According to DFT-r2SCAN, tetragonal BaZnH4 (I4_1/amd, #141) has an electron band mass of 0.45 m0.
At the r²SCAN with spin–orbit coupling level, rhombohedral Hf3Co8Zn (R3m, #160) shows a MAE per unit volume of 0.77 MJ/m³, a MAE of 0.095 meV per magnetic atom, a μ₀H_K of 2.8 T, a hardness parameter κ of 1.42, a theoretical (BH)_max of 96 kJ/m³ and a spin part of the magnetisation of 0.69 T.
According to r²SCAN+rVV10 shifted to the HSE06 gap, monoclinic C5H6O7U (P2_1, #4) has a principal refractive index at 589 nm (25° from a) of 1.66, a n_b(589 nm) of 1.70 and a refractive index at 589 nm at 40° to the c axis of 1.78.
According to DFT-r2SCAN, monoclinic Mg3Pd2Ag2 (C2/m, #12) has an atomic volume of 16.6 Å3/atom.